[DFT (PBE)] Zr2HfNbO8 (space group I-42m) (remark: doubtful: the cell and its end members may not have kept one structure): E_mix (ref. ZrNbO4 and ZrHfO4, both P-4m2) = 4.987 meV/atom